Within r2SCAN+U, KMn(CO3)F (space group P-6c2) is found to have a largest spin moment within a sphere of 4.21 μB and a best other order less best altermagnet of -2.8 meV per magnetic atom.
MnSn2SbS5 (space group Cmc21) was studied in r2SCAN+rVV10, where its largest spin moment within a sphere equals 3.50 μB and its best other order less best altermagnet equals -22 meV per magnetic atom.
Y2FeSi2 (space group Immm) was studied in r²SCAN, where its largest spin moment within a sphere equals 2.46 μB.
Within r2SCAN+U, Sr2CuRh3O8 (space group Cm) is found to have a largest spin moment within a sphere of 0.53 μB.
Within r2SCAN+U, Zn4MnO5 (space group Cm) is found to have a largest spin moment within a sphere of 4.00 μB.
Y11Mg9Co4 (space group Cmmm) was studied in r²SCAN, where its largest spin moment within a sphere equals 1.51 μB and its best other order less best altermagnet equals -117 meV per magnetic atom.
Y2MnHfO6 (space group P21/c) was studied in r2SCAN+U, where its largest spin moment within a sphere equals 4.19 μB and its best other order less best altermagnet equals -1.4 meV per magnetic atom.
Within r²SCAN, Ce2Pd3Si3 (space group Pmmn) is found to have a largest spin moment within a sphere of 0.93 μB.